DFT results

Sr$_2$AsO$_4$Cl (P2$_1$/c) / HSE06 with spin-orbit coupling where it matters, over all directions / electron band mass 0.47 m0
GaScMgO$_4$ (P2/m) / HSE06 with spin-orbit coupling where it matters, over all directions / electron band mass 0.41 m0
SrCa2CdO4 (R-3m) / HSE06 with spin-orbit coupling where it matters, over all directions / electron band mass 0.52 m0
Lu$_2$BaO$_4$ (Pnma) / r²SCAN / electron band mass 0.61 m0
Mg7Cd8SnSi16P32 (P2) / r²SCAN, without spin-orbit coupling, over all directions / electron band mass 0.42 m0
ilmenite-type MgSnO3 (R-3) / HSE06 with spin-orbit coupling where it matters, over all directions / electron band mass 0.33 m0
Pb$_4$Ca$_3$Se$_7$ (R3) / r²SCAN+rVV10, without spin-orbit coupling, over all directions / electron band mass 0.38 m0
SnCd$_8$Mg$_{27}$Te$_{36}$ (P$\bar{4}$m2) / r²SCAN, without spin-orbit coupling, over all directions / electron band mass 0.23 m0